When a free-standing HfO2 slab (parent phase: monoclinic P21/c, orientation: (110), cation layers: 12) (pristine surface) is calculated with r2SCAN+rVV10 (remark: not checked against measurements), the mean QTAIM charge of the cations in cation plane 1 from the surface (top and bottom averaged) is 2.58 e, the mean QTAIM charge of the cations in cation plane 2 from the surface (top and bottom averaged) is 2.63 e, the mean QTAIM charge of the cations in cation plane 3 from the surface (top and bottom averaged) is 2.65 e, the mean QTAIM charge of the cations in cation plane 4 from the surface (top and bottom averaged) is 2.65 e, the mean QTAIM charge of the cations in cation plane 5 from the surface (top and bottom averaged) is 2.65 e and the mean QTAIM charge of the cations in cation plane 6 from the surface (top and bottom averaged) is 2.65 e.
When a freestanding (110)-oriented rutile GeO2 (P42/mnm) film 4 cation layers thick ((2×1) surface cell of 36 Å², 4 H2O adsorbed per side) is calculated with r2SCAN+rVV10 (remark: not checked against measurements), the mean QTAIM charge of the cations in cation plane 1 from the surface (top and bottom averaged) is 2.58 e and the mean QTAIM charge of the cations in cation plane 2 from the surface (top and bottom averaged) is 2.59 e.